Simulation summary

Crystal  Space group  System  Functional  Result  experiment
Bi$_2$InS$_4$Cl (0 1 0)  C2/m  9.7 Å film  HSE06 hybrid DFT  calculated band gap 2.44 eV  -
ordered Ge$_{0.875}$Si$_{0.125}$  P2$_1$/m  -  HSEsol  calculated largest gap near E$_F$ 0.509 eV; calculated energy separation between the highest filled and lowest empty states 0.509 eV  -
hexagonal WC  -  zirconium incorporated on the tungsten sublattice, 1 in 18  MS-PBEl  density of states within about 0.4 eV of the Fermi energy 0.252 states/eV per atom  -
FeNi$_2$S$_4$  I4$_1$/amd  neutral antisite nickel on the sulfur sublattice, 28-atom cell, from the pure elements  DFT (PBEsol)  formation enthalpy 3.27 eV  -
La2Ir4CoAs3  P-4m2  -  r2SCAN meta-GGA  density of states within about 0.4 eV of the Fermi energy 0.470 states/eV per atom; DOS spin polarization near E$_F$ -13.92 %; highest spin moment of any atom 2.123 Bohr magnetons  -
AgIn$_8$ (1 0 0)  I4/mmm  14.7 Å film  r2SCAN meta-GGA  mean nearest-neighbour distance 3.130 angstrom; slab thickness d between the centres of the outermost atoms 12.79 angstrom; shortest interatomic distance 3.003 angstrom  -
CsAuF6  R-3  (11-20) surface, 4.0 Å film  HISS  calculated minimum direct band gap 5.541 eV  -
cinnabar-type HgSe  P3221  Cu substituting for Hg, 1 in 12  r2SCAN meta-GGA  calculated largest gap near E$_F$ 0.759 eV; calculated energy separation between the highest filled and lowest empty states 0.000 eV  undoped HgSe (F-43m): band gap = 0.0 eV (zero-gap material)
TlI$_3$  Pnma  -  r2SCAN meta-GGA  ΔH$_f$ -0.58 eV/atom  -
Ti$_4$Pt$_3$  R$\bar{3}$  molybdenum incorporated on the titanium sublattice (site 2 of 3), 1 in 16  r2SCAN meta-GGA  a 12.01 angstrom; lattice parameter c 5.319 angstrom; mean dopant–neighbour distance over the 14 closest atoms 2.888 angstrom; per-atom volume change ΔV/V$_0$ -0.203 %  -
In$_2$Ga$_5$GeP$_2$Sb$_6$  Cm  middle pair  MACE-MPA-0 (machine-learned potential)  pairwise interaction energy ΔE$_{int}$ (positive = repulsive) 0.000 eV  -
La$_3$Cu$_3$Sb$_4$  I$\bar{4}$3d  yttrium incorporated on the lanthanum sublattice, 1 in 12  HSE06 hybrid DFT  calculated largest gap near E$_F$ 0.518 eV; calculated energy separation between the highest filled and lowest empty states 0.518 eV  -
Y$_2$PtNiC  P4/mmm  manganese incorporated on the nickel sublattice, 1 in 6  DFT (PBEsol)  energy of substitution 0.40 eV  -
LiBaP (11$\bar{2}$0)  P$\bar{6}$m2  17.5 Å film  r2SCAN meta-GGA  IP 2.79 eV  -
Sr$_3$PtSn$_3$  P$\bar{1}$  antimony incorporated on the tin sublattice (next to 1 Pt and 1 Sn), 1 in 12  r2SCAN meta-GGA  density of states within about 0.4 eV of the Fermi energy 0.384 states/eV per atom  -
ScRhCoIn  F$\bar{4}$3m  neutral scandium monovacancy, 32-atom cell  DFT (PBEsol)  density of states within about 0.4 eV of the Fermi energy 0.625 states/eV per atom  -